Simulation summary

r²SCAN+rVV10 run on α-cristobalite SiO2(101) with 4.9 single silanols per nm², band of the O-H stretch of OH bonded to Ru and Si (one mode per cell) at the reacting site after the step O-Ru(C5H5)* + H2O → O-Ru(OH)* + CpH (earlier: RuCp2 binds at O-H and loses Cp as CpH), 1.6 nm² cell (remark: not checked against measurements; the product may have lower forms) finished: per-cell infrared absorption intensity for light polarized normal to the surface = 34 km/mol